DFT results

We ran PBE on In2GeSiO7 (space group C2/m) (C2/m order with 100% unlike pairs) and found that its E_f is -1.93 eV/atom.